According to r2SCAN+rVV10, perovskite-type CaTiO₃ co-doped on the Ti sublattice with 1 Mg and 1 W per 8 formula units (most stable configuration found, fully relaxed, P1 symmetry, pseudocubic a ≤ b ≤ c) (remark: this method missed its lab check; the cell is polar, so this may be a frozen ferroelectric's response) has a frequency of the a-polarised soft phonon of 108 cm-1, a soft-mode frequency ωs in the b direction of 57 cm-1, a soft-mode frequency ωs in the c direction of 57 cm-1, a soft-mode fraction of the ionic dielectric tensor component ε_ion,aa of 0.11, a b-axis soft-mode contribution normalized to the b-axis ionic dielectric constant of 0.13 and a fraction of the c-axis ionic permittivity due to the soft mode of 0.53.
At the DFT-LDA level, perovskite BaTiO3 with 2 Ca for Ba and 2 Hf for Ti in 8 formula units (one quasi-random cell, stress-free, space group Cm, pseudocubic axes a ≤ b ≤ c) (remark: the same calculation in r2SCAN+rVV10 missed its lab check; the cell is polar, so this may be a frozen ferroelectric's response) shows a frequency of the a-polarised soft phonon of 69 cm-1, a soft-mode frequency ωs in the b direction of 69 cm-1, a soft-mode frequency ωs in the c direction of 166 cm-1, a soft-mode fraction of the ionic dielectric tensor component ε_ion,aa of 0.14, a b-axis soft-mode contribution normalized to the b-axis ionic dielectric constant of 0.14 and a fraction of the c-axis ionic permittivity due to the soft mode of 0.10.
According to DFT-LDA, rock-salt CaO with 2 Be for Ca in 16 formula units (one quasi-random cell, stress-free, space group P-1, pseudocubic axes a ≤ b ≤ c) (remark: the same calculation in r2SCAN+rVV10 missed its lab check) has a frequency of the a-polarised soft phonon of 282 cm-1, a soft-mode frequency ωs in the b direction of 270 cm-1, a soft-mode frequency ωs in the c direction of 282 cm-1, a soft-mode fraction of the ionic dielectric tensor component ε_ion,aa of 0.14, a b-axis soft-mode contribution normalized to the b-axis ionic dielectric constant of 0.18 and a fraction of the c-axis ionic permittivity due to the soft mode of 0.13.
According to DFT-LDA, perovskite CaTiO3 with 1 Cd for Ca in 8 formula units (stress-free, space group Pm, pseudocubic axes a ≤ b ≤ c) (remark: the same calculation in r2SCAN+rVV10 missed its lab check; the perovskite cell's tilts and polarity may come from its cation order; the cell is polar, so this may be a frozen ferroelectric's response) has a frequency of the a-polarised soft phonon of 99 cm-1, a soft-mode frequency ωs in the b direction of 106 cm-1, a soft-mode frequency ωs in the c direction of 112 cm-1, a soft-mode fraction of the ionic dielectric tensor component ε_ion,aa of 0.12, a b-axis soft-mode contribution normalized to the b-axis ionic dielectric constant of 0.34 and a fraction of the c-axis ionic permittivity due to the soft mode of 0.23.
At the r2SCAN+rVV10 level, TiO₂:Gd,Ta (rutile, 1 Gd_Ti + 1 Ta_Ti in 16 f.u.) (lowest-energy configuration found, relaxed to zero stress, space group Cm, parent rutile axes with a ≤ b) (remark: this method missed its lab check; the rutile cell can't hold a distortion that may lower it; functionals disagree on how polar it is; the cell is polar, so this may be a frozen ferroelectric's response; undoped rutile TiO2 comes out much too soft) shows a frequency of the a-polarised soft phonon of 35 cm-1, a soft-mode frequency ωs in the b direction of 35 cm-1, a soft-mode frequency ωs in the c direction of 62 cm-1, a soft-mode fraction of the ionic dielectric tensor component ε_ion,aa of 0.24, a b-axis soft-mode contribution normalized to the b-axis ionic dielectric constant of 0.24 and a fraction of the c-axis ionic permittivity due to the soft mode of 0.19.
At the GGA-PBEsol level, TiO₂:Zn,Ta (rutile, 4 Zn_Ti + 8 Ta_Ti in 12 f.u.) (stress-free P42/mnm cell, most stable ordering found, in the frame of the ideal rutile cell with a ≤ b) (remark: the same calculation in r2SCAN+rVV10 missed its lab check; undoped rutile TiO2 comes out much too soft) shows a frequency of the a-polarised soft phonon of 151 cm-1, a soft-mode frequency ωs in the b direction of 151 cm-1, a soft-mode frequency ωs in the c direction of 204 cm-1, a soft-mode fraction of the ionic dielectric tensor component ε_ion,aa of 0.19, a b-axis soft-mode contribution normalized to the b-axis ionic dielectric constant of 0.19 and a fraction of the c-axis ionic permittivity due to the soft mode of 0.16.
At the r2SCAN+rVV10 level, a (111)-oriented SrTiO₃/CaZrO₃ perovskite superlattice (period of 2 and 2 cation planes, no applied stress, R3, pseudocubic lattice vectors with a ≤ b ≤ c) (remark: this method missed its lab check; the cell is polar, so this may be a frozen ferroelectric's response; omits the quantum motion that keeps real SrTiO3 non-polar) shows a frequency of the a-polarised soft phonon of 192 cm-1, a soft-mode frequency ωs in the c direction of 192 cm-1, a soft-mode fraction of the ionic dielectric tensor component ε_ion,aa of 0.13 and a fraction of the c-axis ionic permittivity due to the soft mode of 0.13.
According to DFT-LDA, perovskite-type SrZrO₃ co-doped on the Zr sublattice with 1 Sc and 1 Nb per 8 formula units (most stable configuration found, fully relaxed, P1̄ symmetry, pseudocubic a ≤ b ≤ c) (remark: the same calculation in r2SCAN+rVV10 missed its lab check) has a frequency of the a-polarised soft phonon of 121 cm-1, a soft-mode frequency ωs in the b direction of 155 cm-1, a soft-mode frequency ωs in the c direction of 160 cm-1, a soft-mode fraction of the ionic dielectric tensor component ε_ion,aa of 0.20, a b-axis soft-mode contribution normalized to the b-axis ionic dielectric constant of 0.13 and a fraction of the c-axis ionic permittivity due to the soft mode of 0.20.
According to GGA-PBEsol, perovskite SrZrO3 with 1 La for Sr and 1 Na for Sr in 8 formula units (lowest arrangement found, stress-free, space group Pm, pseudocubic axes a ≤ b ≤ c) (remark: the same calculation in r2SCAN+rVV10 missed its lab check; the cell is polar, so this may be a frozen ferroelectric's response) has a frequency of the a-polarised soft phonon of 136 cm-1, a soft-mode frequency ωs in the b direction of 210 cm-1, a soft-mode frequency ωs in the c direction of 81 cm-1, a soft-mode fraction of the ionic dielectric tensor component ε_ion,aa of 0.11, a b-axis soft-mode contribution normalized to the b-axis ionic dielectric constant of 0.15 and a fraction of the c-axis ionic permittivity due to the soft mode of 0.13.
At the GGA-PBEsol level, In-doped rutile TiO₂ with 1 In replacing Ti and 1 interstitial Li per 16 formula units (most stable configuration found, cell and ions fully relaxed, P1 symmetry, ideal rutile axes (a ≤ b)) (remark: the same calculation in r2SCAN+rVV10 missed its lab check; the rutile cell can't hold a distortion that may lower it; undoped rutile TiO2 comes out much too soft) shows a frequency of the a-polarised soft phonon of 54 cm-1, a soft-mode frequency ωs in the b direction of 54 cm-1, a soft-mode frequency ωs in the c direction of 70 cm-1, a soft-mode fraction of the ionic dielectric tensor component ε_ion,aa of 0.25, a b-axis soft-mode contribution normalized to the b-axis ionic dielectric constant of 0.30 and a fraction of the c-axis ionic permittivity due to the soft mode of 0.13.
At the GGA-PBEsol level, an anatase cell of 16 TiO₂ units with 3 Ta and 1 Li occupying Ti positions (lowest-energy config. found, stress = 0, s.g. Pmm2, ideal-anatase axes a ≤ b) (remark: the same calculation in r2SCAN+rVV10 missed its lab check; the cell is polar, so this may be a frozen ferroelectric's response) shows a frequency of the a-polarised soft phonon of 113 cm-1, a soft-mode frequency ωs in the b direction of 41 cm-1, a soft-mode frequency ωs in the c direction of 266 cm-1, a soft-mode fraction of the ionic dielectric tensor component ε_ion,aa of 0.11, a b-axis soft-mode contribution normalized to the b-axis ionic dielectric constant of 0.33 and a fraction of the c-axis ionic permittivity due to the soft mode of 0.17.
According to GGA-PBEsol, perovskite SrHfO₃ with 2 Er substituting for Hf and 1 O vacancy per 8 formula units (unstressed, most stable arrangement identified, Pm space group, pseudo-cubic notation with a ≤ b ≤ c) (remark: the same calculation in r2SCAN+rVV10 missed its lab check) has a frequency of the a-polarised soft phonon of 64 cm-1, a soft-mode frequency ωs in the b direction of 214 cm-1, a soft-mode frequency ωs in the c direction of 214 cm-1, a soft-mode fraction of the ionic dielectric tensor component ε_ion,aa of 0.14, a b-axis soft-mode contribution normalized to the b-axis ionic dielectric constant of 0.14 and a fraction of the c-axis ionic permittivity due to the soft mode of 0.14.
According to r2SCAN+rVV10, rutile TiO2 with 2 Y for Ti and 1 Mo for Ti in 16 formula units (lowest arrangement found, stress-free, space group P1, the ideal rutile cell's axes a ≤ b) (remark: this method missed its lab check; the rutile cell is partly reconstructed; the rutile cell can't hold a distortion that may lower it; the cell is polar, so this may be a frozen ferroelectric's response; undoped rutile TiO2 comes out much too soft) has a frequency of the a-polarised soft phonon of 51 cm-1, a soft-mode frequency ωs in the b direction of 51 cm-1, a soft-mode frequency ωs in the c direction of 51 cm-1, a soft-mode fraction of the ionic dielectric tensor component ε_ion,aa of 0.25, a b-axis soft-mode contribution normalized to the b-axis ionic dielectric constant of 0.12 and a fraction of the c-axis ionic permittivity due to the soft mode of 0.20.
At the GGA-PBEsol level, perovskite SrZrO₃ with 2 Na substituting for Sr and 1 O vacancy per 8 formula units (unstressed, most stable arrangement identified, Pm space group, pseudo-cubic notation with a ≤ b ≤ c) (remark: the same calculation in r2SCAN+rVV10 missed its lab check; the cell is polar, so this may be a frozen ferroelectric's response) shows a frequency of the a-polarised soft phonon of 76 cm-1, a soft-mode frequency ωs in the b direction of 206 cm-1, a soft-mode frequency ωs in the c direction of 97 cm-1, a soft-mode fraction of the ionic dielectric tensor component ε_ion,aa of 0.20, a b-axis soft-mode contribution normalized to the b-axis ionic dielectric constant of 0.15 and a fraction of the c-axis ionic permittivity due to the soft mode of 0.12.
At the DFT-LDA level, (K, Ta) co-doped Ruddlesden-Popper Sr₄Ti₃O₁₀ (1 K on Sr sites and 1 Ta on Ti sites per 2 formula units) (lowest-energy arrangement found, stress-free, space group C2, axes of the ideal Ruddlesden-Popper cell with a ≤ b) (remark: the same calculation in r2SCAN+rVV10 missed its lab check) shows a frequency of the a-polarised soft phonon of 130 cm-1, a soft-mode frequency ωs in the b direction of 131 cm-1, a soft-mode frequency ωs in the c direction of 244 cm-1, a soft-mode fraction of the ionic dielectric tensor component ε_ion,aa of 0.32, a b-axis soft-mode contribution normalized to the b-axis ionic dielectric constant of 0.32 and a fraction of the c-axis ionic permittivity due to the soft mode of 0.13.
According to DFT-LDA, Ruddlesden-Popper Ba4Ti3O10 (stress-free, space group Fmm2, the ideal Ruddlesden-Popper cell's axes a ≤ b) (remark: the same calculation in r2SCAN+rVV10 missed its lab check; the cell is polar, so this may be a frozen ferroelectric's response) has a frequency of the a-polarised soft phonon of 118 cm-1, a soft-mode frequency ωs in the b direction of 118 cm-1, a soft-mode frequency ωs in the c direction of 122 cm-1, a soft-mode fraction of the ionic dielectric tensor component ε_ion,aa of 0.59, a b-axis soft-mode contribution normalized to the b-axis ionic dielectric constant of 0.59 and a fraction of the c-axis ionic permittivity due to the soft mode of 0.14.
According to DFT-LDA, perovskite SrHfO3 with 1 Bi for Sr and 1 Li for Sr in 8 formula units (lowest arrangement found, stress-free, space group Pm, pseudocubic axes a ≤ b ≤ c) (remark: the same calculation in r2SCAN+rVV10 missed its lab check; the cell is polar, so this may be a frozen ferroelectric's response) has a frequency of the a-polarised soft phonon of 48 cm-1, a soft-mode frequency ωs in the b direction of 189 cm-1, a soft-mode frequency ωs in the c direction of 26 cm-1, a soft-mode fraction of the ionic dielectric tensor component ε_ion,aa of 0.22, a b-axis soft-mode contribution normalized to the b-axis ionic dielectric constant of 0.15 and a fraction of the c-axis ionic permittivity due to the soft mode of 0.74.
According to GGA-PBEsol, TiO₂:In,Sb (rutile, 1 In_Ti + 1 Sb_Ti in 16 f.u.) (lowest-energy configuration found, relaxed to zero stress, space group Cm, parent rutile axes with a ≤ b) (remark: the same calculation in r2SCAN+rVV10 missed its lab check; the rutile cell can't hold a distortion that may lower it; functionals disagree on whether it's polar; the cell is polar, so this may be a frozen ferroelectric's response; undoped rutile TiO2 comes out much too soft) has a frequency of the a-polarised soft phonon of 20 cm-1, a soft-mode frequency ωs in the b direction of 20 cm-1, a soft-mode frequency ωs in the c direction of 48 cm-1, a soft-mode fraction of the ionic dielectric tensor component ε_ion,aa of 0.82, a b-axis soft-mode contribution normalized to the b-axis ionic dielectric constant of 0.82 and a fraction of the c-axis ionic permittivity due to the soft mode of 0.37.
At the GGA-PBEsol level, perovskite-type BaTiO₃ containing 1 K on Ba sites and 1 Ta on Ti sites per 8 formula units (one quasirandom supercell, relaxed to zero stress, Cm, pseudocubic axes chosen so that a ≤ b ≤ c) (remark: the same calculation in r2SCAN+rVV10 missed its lab check; the cell is polar, so this may be a frozen ferroelectric's response) shows a frequency of the a-polarised soft phonon of 164 cm-1, a soft-mode frequency ωs in the b direction of 164 cm-1, a soft-mode frequency ωs in the c direction of 169 cm-1, a soft-mode fraction of the ionic dielectric tensor component ε_ion,aa of 0.19, a b-axis soft-mode contribution normalized to the b-axis ionic dielectric constant of 0.19 and a fraction of the c-axis ionic permittivity due to the soft mode of 0.11.
At the GGA-PBEsol level, a (001)-oriented SrTiO₃/SrHfO₃ perovskite superlattice (2+2 cation planes per period, relaxed, Pmc21 (#26), axes of the pseudocubic cell with a ≤ b) (remark: the same calculation in r2SCAN+rVV10 missed its lab check; the cell is polar, so this may be a frozen ferroelectric's response; omits the quantum motion that keeps real SrTiO3 non-polar) shows a frequency of the a-polarised soft phonon of 256 cm-1, a soft-mode frequency ωs in the b direction of 256 cm-1, a soft-mode frequency ωs in the c direction of 105 cm-1, a soft-mode fraction of the ionic dielectric tensor component ε_ion,aa of 0.15, a b-axis soft-mode contribution normalized to the b-axis ionic dielectric constant of 0.15 and a fraction of the c-axis ionic permittivity due to the soft mode of 0.20.
According to r2SCAN+rVV10, rocksalt CaO with 1 Ca replaced by Ba in a supercell of 16 formula units (σ = 0, SG Im-3m, axes labelled so that apc ≤ bpc ≤ cpc) (remark: this method missed its lab check) has a frequency of the a-polarised soft phonon of 238 cm-1, a soft-mode frequency ωs in the b direction of 238 cm-1, a soft-mode frequency ωs in the c direction of 238 cm-1, a soft-mode fraction of the ionic dielectric tensor component ε_ion,aa of 0.64, a b-axis soft-mode contribution normalized to the b-axis ionic dielectric constant of 0.64 and a fraction of the c-axis ionic permittivity due to the soft mode of 0.64.
At the r2SCAN+rVV10 level, (K, Ta) co-doped Ruddlesden-Popper Sr₄Ti₃O₁₀ (2 K on Sr sites and 2 Ta on Ti sites per 2 formula units) (lowest-energy arrangement found, stress-free, space group C2, axes of the ideal Ruddlesden-Popper cell with a ≤ b) (remark: this method missed its lab check; the Ruddlesden-Popper cell can't hold tilts that may lower it; the cell is polar, so this may be a frozen ferroelectric's response) shows a frequency of the a-polarised soft phonon of 105 cm-1, a soft-mode frequency ωs in the b direction of 111 cm-1, a soft-mode frequency ωs in the c direction of 130 cm-1, a soft-mode fraction of the ionic dielectric tensor component ε_ion,aa of 0.25, a b-axis soft-mode contribution normalized to the b-axis ionic dielectric constant of 0.44 and a fraction of the c-axis ionic permittivity due to the soft mode of 0.21.
At the DFT-LDA level, perovskite SrZrO3 with 1 Mg for Zr and 1 W for Zr in 8 formula units (lowest arrangement found, stress-free, space group P-1, pseudocubic axes a ≤ b ≤ c) (remark: the same calculation in r2SCAN+rVV10 missed its lab check) shows a frequency of the a-polarised soft phonon of 88 cm-1, a soft-mode frequency ωs in the b direction of 93 cm-1, a soft-mode frequency ωs in the c direction of 139 cm-1, a soft-mode fraction of the ionic dielectric tensor component ε_ion,aa of 0.20, a b-axis soft-mode contribution normalized to the b-axis ionic dielectric constant of 0.15 and a fraction of the c-axis ionic permittivity due to the soft mode of 0.15.
At the r2SCAN+rVV10 level, rutile TiO₂ with 1 O replaced by S in a supercell of 16 formula units (stress-free, space group Fmm2, the ideal rutile cell's axes a ≤ b) (remark: this method missed its lab check; the rutile cell can't hold a distortion that may lower it; the cell is polar, so this may be a frozen ferroelectric's response; undoped rutile TiO2 comes out much too soft) shows a frequency of the a-polarised soft phonon of 44 cm-1, a soft-mode frequency ωs in the b direction of 44 cm-1, a soft-mode frequency ωs in the c direction of 53 cm-1, a soft-mode fraction of the ionic dielectric tensor component ε_ion,aa of 0.41, a b-axis soft-mode contribution normalized to the b-axis ionic dielectric constant of 0.41 and a fraction of the c-axis ionic permittivity due to the soft mode of 0.55.